Simulation summary

beta-C3N4 | HSE06 | computed smallest valence-to-conduction band separation at the same k-point: 5.10 eV